AlB3N4 (space group Pm) | HSE06@PBE | theoretical band gap Eg 4.25 eV
alpha-FeHO2 | PBE0 | theoretical band gap Eg 4.18 eV
silicon dioxide (SiO2) (space group Cc), at 6 GPa | HSE06@PBE | theoretical band gap Eg 7.88 eV; vs experiment: SiO2 (phase not stated) at ambient pressure: band gap = 9.0 eV (300 K)
ordered Hf0.5Ti0.5RuO4 (space group P2/m) | RPBE | theoretical band gap Eg 0.00 eV